DFT results

We ran HSE06 on VSiSe [P4/nmm, no. 129] and found that its computed band gap is 0.00 eV.
As measured, unstrained V2O5 (Pmmn) has a band gap of 2.3 eV. When β-V2O5 [P21/m] (-1% biaxial strain in the (001) plane) is calculated with HSE06+D3(BJ), the computed band gap is 2.91 eV.
When rhombohedral UCdO4 is calculated with LDA, the computed band gap is 1.98 eV.
When Fe4CoNi3 [P4mm, no. 99] (+1% (100) biaxial strain) is calculated with PBEsol, the computed band gap is 0.00 eV.